Computed values

(OH + H)/Si(100)-(2×1) (one pair per dimer, all OH on one side of the row), S atom (in O2S; bonded to 2 O) of reacted SO2 (inserted into a surface Si-Si bond), coverage = 0.85/nm2; PBEsol ΔSCF on r2SCAN+rVV10 geometries (remark: not checked against measurements; the surface is metastable, as it has a lower form; other products may be lower; less sure, as electrons probably drifted into a level that the hole pulls down); core-level S 2p3/2 binding-energy shift (relative to S bonded to 2 O in gaseous SO2) -5.32 eV
pristine TiN (100) facet, S atom (in OS; bonded to O, and to Ti of the surface) of reacted SOCl2 (split into OS (on Ti) and 2 × Cl (on Ti)), coverage = 0.86/nm2; r2SCAN ΔSCF on r2SCAN+rVV10 geometries (remark: not checked against measurements; other products may be lower); core-level S 2p3/2 binding-energy shift (relative to S bonded to O and 2 Cl in gaseous SOCl2, after adding the adsorbate-free surface's work function) -9.78 eV; initial-state part of the S 2p3/2 shift (relative to S bonded to O and 2 Cl in gaseous SOCl2, after adding the adsorbate-free surface's work function) -6.29 eV; final-state (screening) part of the S 2p3/2 shift (relative to S bonded to O and 2 Cl in gaseous SOCl2, after adding the adsorbate-free surface's work function) -3.49 eV